{"compound": "TaWN2", "space_group": "Pc", "method": "GGA-PBEsol", "theoretical band gap [eV]": 0.00}
{"compound": "AuIn2La3MgPt2", "space_group": "#38", "method": "r²SCAN", "lattice constant a [Å]": 4.225, "b-axis length [Å]": 13.40, "c-axis length [Å]": 7.714, "density [g cm⁻³]": 9.564, "average nearest-neighbour interatomic distance [Å]": 2.946, "minimum distance between any two atoms [Å]": 2.746}
{"compound": "Al2CuSe4", "space_group": "#121", "method": "GGA-PBEsol", "volume per atom [Å³ per atom]": 22.5}
{"compound": "AsCuGa2S2", "space_group": "#119", "system": "indium atom occupying a gallium lattice site, on 1 of 10 sublattice sites", "method": "GAM", "strong-absorption onset (α = 10 μm⁻¹) [eV]": 1.850, "reflectivity at 589 nm [%]": 27.13, "refractive index n (λ = 589 nm)": 3.103, "extinction coefficient κ (λ = 589 nm)": 0.447, "refractive index n (λ = 193 nm)": 1.874, "extinction coefficient κ (λ = 193 nm)": 2.547}
{"compound": "LaRhSn", "space_group": "P-62m", "measured": "band gap 0 eV (ZrNiAl type, a metal, no gap)", "method": "GGA-PBEsol", "theoretical band gap [eV]": 0.00}
{"compound": "hexagonal pentatitanium trisilicide", "system": "platinum atom occupying a silicon lattice site, on 1 of 12 sublattice sites", "method": "r2SCAN+SOC", "DOS within ~0.4 eV of EF [states/eV per atom]": 0.712}
{"compound": "AsCaNi2Si", "space_group": "#107", "system": "neutral antisite arsenic on the nickel sublattice, pure-element reservoirs, 25-atom supercell", "method": "GGA-PBEsol", "defect formation enthalpy ΔHf [eV]": 1.90}
{"compound": "C2Hf2Ti", "space_group": "#12", "system": "(010) surface, d_slab = 9.2 Å", "method": "HSE", "electron work function [eV]": 3.58}
{"compound": "Hf2Fe3Pt", "space_group": "P63/mmc", "method": "GGA-PBEsol", "remark": "doubtful", "lattice constant a [Å]": 4.873, "c-axis length [Å]": 8.329}
{"compound": "chromium dinitride (CrN2)", "space_group": "#187", "system": "(11-20) surface, d_slab = 8.0 Å", "method": "GGA-PBEsol", "surface formation energy [J m⁻²]": 3.14}
{"compound": "V2IrRh5", "space_group": "Amm2", "method": "HSE", "DOS within ~0.4 eV of EF [states/eV per atom]": 0.448, "VRH shear modulus G [GPa]": 157.0, "aggregate Young's modulus Y (VRH) [GPa]": 402.6, "ω_max(Γ) of the simulation cell [1/cm]": 273.6, "Voigt-Reuss-Hill Poisson ratio ν_VRH": 0.282, "polycrystalline longitudinal elastic wave velocity vl [km s⁻¹]": 6.386}
{"compound": "C3N3NbTi5", "space_group": "#156", "system": "phosphorus atom occupying a nitrogen lattice site (site 3 of 3), on 1 of 12 sublattice sites", "method": "r²SCAN", "DOS within ~0.4 eV of EF [states/eV per atom]": 0.334}
{"compound": "Ba2LaO7Ti2", "space_group": "#139", "system": "neutral oxygen-site vacancy (site 3 of 3), supercell of 24 atoms", "method": "GGA-PBEsol", "DOS within ~0.4 eV of EF [states/eV per atom]": 0.393}
{"compound": "La2PtPd2", "space_group": "Immm", "system": "(100) surface, 12.4 Å film", "method": "rev-vdW-DF2", "remark": "doubtful: it includes the strain energy of another functional's geometry", "surface formation energy [J m⁻²]": 1.36}
{"compound": "Mo2NbW3", "space_group": "#74", "system": "(110) surface, d_slab = 6.1 Å", "method": "HISS", "electron work function [eV]": 4.00}
{"compound": "platinum sesquisulfide (Pt2S3)", "space_group": "#166", "system": "neutral sulfur-site vacancy (site 3 of 3), platinum-rich, 40 atoms/cell", "method": "PET-OMAD-S (machine-learned potential)", "remark": "doubtful: it includes the strain energy of another functional's geometry", "defect formation enthalpy ΔHf [eV]": 1.60}
{"compound": "Sc3Hf2ZrN6", "space_group": "C2/m", "system": "(010) surface, 4.8 Å film", "method": "GGA-PBEsol", "electron work function [eV]": 2.92}
{"compound": "Mg3IrZn8", "space_group": "Cm", "method": "HSE", "DOS within ~0.4 eV of EF [states/eV per atom]": 0.179}
{"compound": "diphosphorus trisulfide (P2S3)", "space_group": "#31", "system": "atomically thin sheet, number of layers: 3", "method": "HSE12s", "theoretical direct band gap [eV]": 3.456}
{"compound": "HgGa2S2Se2", "space_group": "C2", "system": "Au substituting for Hg, 1 in 5", "method": "HSE", "theoretical largest spacing between adjacent energy levels near the Fermi level [eV]": 0.954, "theoretical occupied-unoccupied gap [eV]": 0.573, "cell spin magnetic moment [Bohr magnetons]": 1, "highest spin magnetic moment among all atomic sites [Bohr magnetons]": 0.270}
{"compound": "Li6Ba4TaNbN8", "space_group": "C2", "method": "LDA", "remark": "doubtful", "electron effective mass [m_0]": 0.91}
{"compound": "MoW8", "space_group": "#139", "method": "GGA-PBEsol", "bulk modulus K [GPa]": 319}
{"compound": "Co8Sn", "space_group": "#139", "method": "LDA", "DOS within ~0.2 eV of EF [states/eV per atom]": 1.034, "spin polarization near the Fermi level [%]": -62.33, "highest spin magnetic moment among all atomic sites [Bohr magnetons]": 1.561}
{"compound": "GaIn2P2Sb", "space_group": "#8", "system": "(010) surface, d_slab = 4.2 Å", "method": "HSE", "surface formation energy [J m⁻²]": 0.43}
{"compound": "Al2Au2Y", "space_group": "#139", "system": "neutral aluminum-site vacancy, supercell of 25 atoms", "method": "HSE", "DOS within ~0.4 eV of EF [states/eV per atom]": 0.421}
{"compound": "Pb3S2Se", "space_group": "#15", "system": "(010) surface, d_slab = 12.7 Å", "method": "HSE", "VBM depth below vacuum [eV]": 4.95}
{"compound": "MoBiF6", "space_group": "R-3", "method": "RS-DDH", "theoretical largest spacing between adjacent energy levels near the Fermi level [eV]": 4.724, "theoretical occupied-unoccupied gap [eV]": 4.724, "highest spin magnetic moment among all atomic sites [Bohr magnetons]": 2.022}
{"compound": "VWFe2", "system": "(110) film, about 8 Å thick, with Ni for the outermost Fe", "method": "GGA-PBEsol", "DOS within ~0.2 eV of EF [states/eV per atom]": 0.824}
{"compound": "Zr8Au", "space_group": "I4/mmm", "system": "(110) surface, 13.5 Å film", "method": "GGA-PBEsol", "DOS within ~0.2 eV of EF [states/eV per atom]": 1.559}
{"compound": "AuSe3SrY", "space_group": "#11", "method": "GGA-PBEsol", "VRH shear modulus G [GPa]": 21.15, "aggregate Young's modulus Y (VRH) [GPa]": 55.50, "Voigt-Reuss-Hill Poisson ratio ν_VRH": 0.312, "polycrystalline longitudinal elastic wave velocity vl [km s⁻¹]": 3.387, "polycrystalline transverse sound velocity [km s⁻¹]": 1.770}
{"compound": "4H-Ag", "space_group": "P63/mmc", "system": "(10-11) surface, 9.0 Å film", "measured": "Ag (Fm-3m): mean surface energy 1.14 J/m² (crystal-vapor)", "method": "r2SCAN+D3(BJ)", "surface formation energy [J m⁻²]": 1.37}
{"compound": "CsCrTe2", "space_group": "R-3m", "system": "(11-20) surface, 4.1 Å film", "method": "r²SCAN", "magnetization M [μB/atom]": 0.75}